DFT results

gas-phase ion-pair formation e⁻ + Si(CH2SiMe3)Cl3 → SiCl3⁻ + CH2SiMe3⁺ (rearranged) + e⁻ by PBE0-D3(BJ)//ωB97X-D3(BJ) (remark: not checked against measurements) => 0 K thermochemical threshold energy 7.52 eV
gas-phase dissociative electron attachment e⁻ + CoCp2 → CoCp + Cp⁻ by PBE0-D3(BJ)//ωB97X-D3(BJ) (remark: not checked against measurements; a ground state's spin is unsure) => 0 K thermochemical threshold energy 1.79 eV